Relaxed structures from a DFT study of the ligand transfer F* + AlCl3 → Cl* + AlFCl2, which hands Cl to a top La atom (originally bonded to 9 F) on LaF3(0001)

They can include metastable forms and reference structures, such as a clean host or a free molecule. Learned potentials proposed many of the starting structures, and made any amorphous part.

A slab (AlCl3F81La27), relaxed in r2SCAN+rVV10 with the first 24 atoms held:
112
Lattice="12.3864 0 0 6.1932 10.727 0 0 0 27.5" pbc="T T F"
F 9.851 0.834 6.003
F 6.738 0.966 6.004
F 1.99 1.778 6.003
F 3.66 4.408 6.004
F 12.938 4.535 6
F 8.18 5.353 6.004
F 9.845 7.982 6
F 6.738 8.114 6.003
F 14.376 8.937 6
F 10.323 3.577 6.57
F 16.513 7.152 6.57
F 10.322 10.725 6.57
F 0 0 7.025
F 6.193 3.575 7.03
F 12.386 7.151 7.018
La 8.314 2.275 7.205
La 4.007 2.389 7.205
La 12.455 2.486 7.204
La 14.505 5.848 7.205
La 10.198 5.968 7.205
La 6.259 6.062 7.205
La 8.312 9.424 7.204
La 16.392 9.543 7.204
La 12.455 9.638 7.205
F 14.449 3.577 8.011
F 8.259 7.153 8.013
F 14.45 10.724 8.01
F 2.269 0.897 8.406
F 5.839 1.157 8.435
F 10.47 1.515 8.412
F 8.47 4.473 8.417
F 12.024 4.725 8.411
F 4.274 5.096 8.411
F 14.664 8.052 8.398
F 5.841 8.315 8.41
F 10.465 8.67 8.405
F 8.125 2.122 9.612
F 12.665 2.375 9.607
F 3.963 2.63 9.604
F 14.286 5.733 9.6
F 6.482 5.969 9.604
F 10.199 6.208 9.606
F 8.118 9.3 9.62
F 12.668 9.504 9.604
F 16.373 9.778 9.609
F 4.143 0.013 10.372
F 10.306 3.565 10.394
F 4.135 7.144 10.355
La 2.11 1.212 10.828
La 10.273 1.209 10.844
F 6.181 3.578 10.819
La 12.367 4.718 10.84
La 4.082 4.788 10.828
La 8.288 4.781 10.847
La 6.186 8.288 10.839
La 14.5 8.346 10.813
La 10.284 8.378 10.822
La 6.203 1.16 10.879
F 12.383 7.152 10.936
F 6.196 10.72 10.898
F 14.438 3.578 11.268
F 8.266 7.157 11.275
F 14.441 10.704 11.295
F 14.648 6.178 12.044
F 4.263 2.128 12.072
F 12.082 2.415 12.069
F 8.345 2.598 12.081
F 10.418 5.677 12.063
F 5.893 5.965 12.067
F 16.624 9.254 12.07
F 12.082 9.602 12.054
F 8.49 9.796 12.093
F 10.091 0.876 13.24
F 1.92 1.567 13.24
F 8.08 5.091 13.245
F 6.591 8.304 13.232
F 14.25 8.558 13.239
F 3.912 4.464 13.256
F 12.706 4.782 13.263
F 10.228 8.066 13.265
F 6.491 1.156 13.389
F 10.295 3.538 13.674
F 4.159 7.173 13.666
F 4.149 0.043 13.784
La 14.589 6.003 14.449
La 12.306 9.514 14.416
La 3.998 2.345 14.486
La 8.377 2.373 14.538
La 12.311 2.472 14.472
La 10.272 5.82 14.465
La 6.145 6.062 14.484
La 16.467 9.442 14.481
La 8.382 9.54 14.488
F 6.204 10.717 14.574
F 6.16 3.541 14.683
F 12.388 7.11 14.734
F 14.416 3.62 15.071
F 8.284 7.161 15.068
F 14.395 10.663 15.05
F 2.455 0.861 15.648
F 10.422 1.663 15.641
F 8.712 4.469 15.633
F 4.194 5.411 15.637
F 5.702 8.148 15.645
F 11.783 4.472 15.681
F 14.933 8.007 15.659
F 10.399 8.93 15.682
F 5.642 0.824 15.916
Al 5.799 1.329 17.586
Cl 7.77 2.158 17.595
Cl 4.3 2.854 17.581
Cl 11.726 10.382 18.803

A slab (AlCl3F81La27), relaxed in r2SCAN+rVV10 with the first 24 atoms held:
112
Lattice="12.3864 0 0 6.1932 10.727 0 0 0 27.5" pbc="T T F"
F 9.851 0.834 6.003
F 6.738 0.966 6.004
F 1.99 1.778 6.003
F 3.66 4.408 6.004
F 12.938 4.535 6
F 8.18 5.353 6.004
F 9.845 7.982 6
F 6.738 8.114 6.003
F 14.376 8.937 6
F 10.323 3.577 6.57
F 16.513 7.152 6.57
F 10.322 10.725 6.57
F 0 0 7.025
F 6.193 3.575 7.03
F 12.386 7.151 7.018
La 8.314 2.275 7.205
La 4.007 2.389 7.205
La 12.455 2.486 7.204
La 14.505 5.848 7.205
La 10.198 5.968 7.205
La 6.259 6.062 7.205
La 8.312 9.424 7.204
La 16.392 9.543 7.204
La 12.455 9.638 7.205
F 8.255 0.001 8.021
F 2.068 3.577 8.016
F 8.257 7.148 8.017
F 2.275 0.908 8.433
F 5.833 1.142 8.411
F 10.466 1.523 8.414
F 8.486 4.48 8.414
F 12.034 4.726 8.408
F 4.266 5.103 8.407
F 14.656 8.06 8.407
F 5.837 8.3 8.4
F 10.466 8.669 8.398
F 8.091 2.161 9.604
F 12.675 2.377 9.612
F 4.021 2.648 9.608
F 14.287 5.733 9.612
F 6.471 5.923 9.597
F 10.22 6.214 9.605
F 8.107 9.286 9.598
F 12.65 9.501 9.62
F 16.395 9.786 9.604
F 16.515 7.156 10.337
F 4.113 0.013 10.356
F 10.333 3.567 10.375
La 6.175 1.152 10.834
La 10.298 1.217 10.846
La 12.381 4.719 10.846
La 4.103 4.807 10.828
La 8.307 4.777 10.841
La 6.186 8.293 10.813
La 10.294 8.38 10.816
La 14.503 8.357 10.84
La 2.098 1.225 10.879
F 6.204 10.718 10.909
F 6.195 3.577 10.963
F 12.392 7.157 10.975
F 8.248 0.001 11.272
F 2.08 3.587 11.301
F 8.265 7.149 11.259
F 5.907 6.042 12.04
F 4.199 2.095 12.066
F 12.153 2.407 12.076
F 8.468 2.595 12.059
F 10.405 5.667 12.06
F 14.681 6.175 12.069
F 16.619 9.257 12.062
F 12.048 9.645 12.085
F 8.465 9.76 12.054
F 10.186 0.882 13.243
F 12.716 4.814 13.246
F 10.15 8.044 13.239
F 6.548 8.343 13.224
F 14.243 8.623 13.241
F 6.466 1.294 13.267
F 4.092 4.486 13.261
F 8.059 5.009 13.261
F 1.911 1.405 13.388
F 10.35 3.563 13.67
F 16.501 7.183 13.67
F 4.087 0.022 13.775
La 6.089 6.06 14.449
La 8.355 9.463 14.422
La 4.192 2.332 14.473
La 8.388 2.415 14.466
La 12.311 2.477 14.531
La 10.295 5.838 14.466
La 14.556 5.996 14.478
La 16.465 9.447 14.481
La 12.293 9.622 14.483
F 12.38 7.168 14.714
F 6.231 10.706 14.727
F 6.225 3.603 14.793
F 8.235 0.005 14.999
F 2.111 3.563 14.965
F 8.249 7.118 15.02
F 10.33 1.724 15.641
F 5.686 8.119 15.633
F 5.676 0.907 15.678
F 8.811 4.408 15.676
F 11.889 4.573 15.65
F 4.166 5.425 15.657
F 14.913 8.032 15.661
F 10.336 8.892 15.654
F 2.578 0.768 15.918
Al 2.438 1.285 17.588
Cl 12.84 2.087 17.59
Cl 3.93 2.812 17.609
Cl 8.895 10.321 18.785

A slab (AlCl3F81La27), relaxed in r2SCAN+rVV10 with the first 24 atoms held:
112
Lattice="12.3864 0 0 6.1932 10.727 0 0 0 27.5" pbc="T T F"
F 9.851 0.834 6.003
F 6.738 0.966 6.004
F 1.99 1.778 6.003
F 3.66 4.408 6.004
F 12.938 4.535 6
F 8.18 5.353 6.004
F 9.845 7.982 6
F 6.738 8.114 6.003
F 14.376 8.937 6
F 10.323 3.577 6.57
F 16.513 7.152 6.57
F 10.322 10.725 6.57
F 0 0 7.025
F 6.193 3.575 7.03
F 12.386 7.151 7.018
La 8.314 2.275 7.205
La 4.007 2.389 7.205
La 12.455 2.486 7.204
La 14.505 5.848 7.205
La 10.198 5.968 7.205
La 6.259 6.062 7.205
La 8.312 9.424 7.204
La 16.392 9.543 7.204
La 12.455 9.638 7.205
F 8.26 0.002 8.008
F 2.064 3.576 8.007
F 8.255 7.148 8.007
F 2.276 0.896 8.428
F 5.83 1.154 8.429
F 10.472 1.528 8.417
F 8.475 4.471 8.418
F 12.024 4.732 8.415
F 4.276 5.101 8.409
F 14.66 8.05 8.406
F 5.832 8.306 8.408
F 10.473 8.67 8.425
F 8.108 2.131 9.608
F 12.681 2.384 9.607
F 3.978 2.642 9.599
F 14.302 5.711 9.605
F 6.482 5.953 9.605
F 10.176 6.214 9.608
F 8.112 9.275 9.597
F 12.683 9.536 9.598
F 16.375 9.789 9.604
F 4.128 0 10.396
F 10.323 3.576 10.401
F 4.129 7.152 10.359
La 10.286 1.216 10.842
La 12.384 4.725 10.842
La 4.092 4.8 10.829
La 8.296 4.787 10.842
La 6.185 8.297 10.829
La 14.496 8.361 10.829
F 0.002 0.002 10.887
La 6.19 1.146 10.857
La 2.107 1.216 10.856
F 6.193 3.574 10.891
F 12.385 7.152 10.889
La 10.283 8.369 10.856
F 8.258 0 11.31
F 14.451 3.578 11.312
F 8.257 7.151 11.31
F 4.216 2.154 12.039
F 12.143 9.573 12.039
F 8.411 9.727 12.037
F 12.14 2.426 12.059
F 8.418 2.578 12.059
F 10.409 5.726 12.059
F 5.916 6.016 12.059
F 14.637 6.174 12.06
F 16.606 9.269 12.058
F 4.022 4.503 13.247
F 6.476 8.384 13.246
F 14.277 8.573 13.247
F 10.228 0.906 13.261
F 6.467 1.246 13.338
F 1.881 1.399 13.342
F 12.681 4.83 13.26
F 8.056 4.996 13.26
F 10.23 8.081 13.338
F 4.128 0 13.587
F 10.321 3.576 13.614
F 4.129 7.152 13.666
La 4.105 2.346 14.437
La 8.303 9.537 14.433
La 12.366 9.573 14.44
La 8.392 2.428 14.466
La 12.278 2.479 14.467
La 10.291 5.821 14.466
La 6.106 6.043 14.481
La 14.567 5.994 14.481
La 16.486 9.418 14.481
F 0.012 0.02 14.772
F 6.203 3.557 14.767
F 12.363 7.153 14.768
F 8.248 0.021 14.972
F 14.437 3.557 14.971
F 8.279 7.153 14.971
F 4.163 5.354 15.64
F 14.938 8.021 15.64
F 5.667 8.082 15.64
F 2.847 0.72 15.716
F 5.396 0.752 15.705
F 10.355 1.806 15.661
F 8.767 4.433 15.658
F 11.837 4.492 15.66
F 10.335 9.255 15.711
Al 4.135 0.002 17.042
Cl 4.127 2.082 17.814
Cl 8.553 9.681 17.845
Cl 12.146 9.703 17.799

A slab (ClF80La27), relaxed in r2SCAN+rVV10 with the first 24 atoms held:
108
Lattice="12.3864 0 0 6.1932 10.727 0 0 0 27.5" pbc="T T F"
F 9.851 0.834 6.003
F 6.738 0.966 6.004
F 1.99 1.778 6.003
F 3.66 4.408 6.004
F 12.938 4.535 6
F 8.18 5.353 6.004
F 9.845 7.982 6
F 6.738 8.114 6.003
F 14.376 8.937 6
F 10.323 3.577 6.57
F 16.513 7.152 6.57
F 10.322 10.725 6.57
F 0 0 7.025
F 6.193 3.575 7.03
F 12.386 7.151 7.018
La 8.314 2.275 7.205
La 4.007 2.389 7.205
La 12.455 2.486 7.204
La 14.505 5.848 7.205
La 10.198 5.968 7.205
La 6.259 6.062 7.205
La 8.312 9.424 7.204
La 16.392 9.543 7.204
La 12.455 9.638 7.205
F 14.444 3.571 8.005
F 8.255 7.159 8.01
F 14.459 10.725 8.011
F 2.277 0.901 8.411
F 5.84 1.171 8.406
F 10.474 1.519 8.415
F 8.452 4.476 8.398
F 12.031 4.728 8.412
F 4.284 5.079 8.422
F 14.662 8.051 8.42
F 5.828 8.308 8.407
F 10.466 8.679 8.42
F 8.14 2.133 9.606
F 12.662 2.355 9.622
F 3.953 2.614 9.616
F 14.331 5.677 9.603
F 6.473 5.991 9.606
F 10.155 6.2 9.584
F 8.085 9.333 9.612
F 12.68 9.57 9.595
F 16.415 9.779 9.632
F 4.148 0.001 10.408
F 10.316 3.594 10.379
F 16.498 7.129 10.394
F 6.191 3.583 10.748
F 12.393 7.15 10.736
La 2.115 1.197 10.844
La 6.206 1.158 10.825
La 10.286 1.24 10.845
La 12.389 4.729 10.83
La 8.288 4.804 10.806
La 6.166 8.296 10.833
La 10.288 8.358 10.842
La 14.482 8.367 10.84
La 4.081 4.77 10.861
F 12.377 0.004 10.992
F 8.247 7.182 11.226
F 14.429 3.558 11.306
F 14.481 10.721 11.252
F 10.486 5.773 12.026
F 4.289 2.18 12.088
F 12.052 2.472 12.084
F 8.385 2.655 12.077
F 5.885 5.959 12.086
F 14.555 6.202 12.061
F 16.612 9.175 12.115
F 12.136 9.477 12.053
F 8.485 9.771 12.077
F 6.69 0.995 13.167
F 8.194 5.324 13.152
F 10.153 0.876 13.283
F 1.862 1.446 13.278
F 3.755 4.491 13.294
F 12.618 4.826 13.29
F 10.178 8.093 13.3
F 6.571 8.335 13.27
F 14.295 8.565 13.305
F 4.184 0.084 13.689
F 10.207 3.58 13.7
F 4.173 7.028 13.819
F 6.199 3.594 14.136
La 10.268 5.855 14.433
La 8.271 2.318 14.495
La 4.037 2.373 14.509
La 12.206 2.465 14.473
La 14.493 5.981 14.458
La 6.315 6.061 14.486
La 16.497 9.345 14.505
La 8.412 9.631 14.474
La 12.332 9.654 14.456
F 12.359 7.17 14.737
F 12.368 0.004 14.759
F 14.287 3.577 15.032
F 8.351 7.247 15.129
F 14.49 10.639 15.119
F 5.896 1.215 15.546
F 8.384 4.516 15.531
F 2.592 0.882 15.713
F 10.292 1.828 15.715
F 11.707 4.504 15.703
F 14.958 7.92 15.72
F 5.718 8.084 15.696
F 10.429 9.107 15.71
Cl 4.332 4.892 16.281

A slab (AlCl3F81La27), relaxed in r2SCAN+rVV10 with the first 24 atoms held:
112
Lattice="12.3864 0 0 6.1932 10.727 0 0 0 27.5" pbc="T T F"
F 9.851 0.834 6.003
F 6.738 0.966 6.004
F 1.99 1.778 6.003
F 3.66 4.408 6.004
F 12.938 4.535 6
F 8.18 5.353 6.004
F 9.845 7.982 6
F 6.738 8.114 6.003
F 14.376 8.937 6
F 10.323 3.577 6.57
F 16.513 7.152 6.57
F 10.322 10.725 6.57
F 0 0 7.025
F 6.193 3.575 7.03
F 12.386 7.151 7.018
La 8.314 2.275 7.205
La 4.007 2.389 7.205
La 12.455 2.486 7.204
La 14.505 5.848 7.205
La 10.198 5.968 7.205
La 6.259 6.062 7.205
La 8.312 9.424 7.204
La 16.392 9.543 7.204
La 12.455 9.638 7.205
F 8.265 -0.001 8.01
F 14.447 3.572 7.998
F 8.254 7.157 8.007
F 2.272 0.899 8.432
F 5.841 1.174 8.4
F 10.482 1.521 8.423
F 8.456 4.471 8.397
F 12.032 4.731 8.418
F 4.284 5.082 8.41
F 14.652 8.049 8.42
F 5.829 8.31 8.405
F 10.473 8.676 8.416
F 8.149 2.133 9.605
F 12.678 2.379 9.63
F 3.949 2.619 9.613
F 14.345 5.663 9.605
F 6.468 5.984 9.598
F 10.145 6.191 9.583
F 8.102 9.312 9.612
F 12.677 9.584 9.605
F 16.399 9.777 9.631
F 4.139 0.007 10.417
F 10.33 3.587 10.416
F 16.494 7.138 10.382
F 6.191 3.58 10.74
F 12.397 7.153 10.7
La 6.213 1.153 10.809
La 12.403 4.724 10.844
La 4.087 4.782 10.831
La 8.292 4.798 10.805
La 6.173 8.29 10.823
La 10.284 8.355 10.834
La 14.484 8.373 10.841
La 2.104 1.205 10.881
La 10.297 1.235 10.862
F 6.193 10.72 10.937
F 8.249 7.177 11.211
F 2.063 3.56 11.337
F 14.476 10.722 11.259
F 10.509 5.789 12.029
F 4.286 2.165 12.07
F 12.109 2.409 12.104
F 8.378 2.653 12.075
F 5.886 5.967 12.061
F 14.535 6.212 12.06
F 16.643 9.188 12.117
F 12.101 9.473 12.074
F 8.478 9.791 12.087
F 8.203 5.342 13.137
F 6.643 1.003 13.162
F 10.108 0.863 13.277
F 3.798 4.529 13.26
F 12.634 4.801 13.291
F 10.114 8.093 13.301
F 6.63 8.291 13.254
F 14.301 8.607 13.29
F 1.931 1.421 13.425
F 10.218 3.578 13.706
F 4.152 0.096 13.8
F 4.15 7.046 13.795
F 6.216 3.617 14.045
La 4.13 2.445 14.44
La 10.263 5.85 14.436
La 8.271 2.307 14.494
La 14.489 5.978 14.458
La 6.302 6.064 14.462
La 16.475 9.361 14.515
La 8.393 9.545 14.489
La 12.33 9.657 14.469
La 12.207 2.479 14.552
F 12.355 7.184 14.662
F 6.202 10.702 14.676
F 14.36 3.576 15.01
F 8.34 7.218 15.143
F 14.459 10.632 15.13
F 5.934 1.29 15.544
F 8.373 4.503 15.508
F 5.678 8.056 15.648
F 10.239 1.787 15.696
F 11.735 4.564 15.705
F 14.923 7.921 15.708
F 10.433 9.072 15.715
F 2.808 0.965 16.008
Cl 4.361 4.885 16.257
F 12.911 1.867 16.874
Al 1.854 1.002 17.471
Cl 7.561 9.658 17.578
Cl 2.877 1.938 19.015
